Calculated properties

At the r2SCAN level, hexagonal MgAl$_2$ in #194 shows a mean Bader basin volume (Mg) of 7.1 Å³ and a mean Bader basin volume (Al) of 24.0 Å³. According to r2SCAN, Sc8C3S4F in R-3m has a mean Bader basin volume (Sc) of 10.2 Å³, a mean Bader basin volume (C) of 18.4 Å³, a mean Bader basin volume (S) of 23.5 Å³ and a mean Bader basin volume (F) of 13.2 Å³.